Zr(NEtMe)4 adsorbed on Si(110), with one H on each top Si atom, molecular adsorption, coverage 0.60 nm⁻² by ωB97M-V//r2SCAN+rVV10 (remark: not checked against measurements) → E_ads (negative for stable adsorption) -0.84 eV